Calculated properties

Crystal; Symmetry; Case; Functional; Remark; Charge-state 0 formation energy (EF at the VB maximum) [eV]; Charge-state -1 formation energy (EF at the VB maximum) [eV]
orthorhombic Mg3SeS2; Immm; N-for-Se substitution (NSe), at the allowed chemical potentials that minimize its formation energy; r2SCAN with HSE06 band edges; further charges may be stable; 2.27; 2.87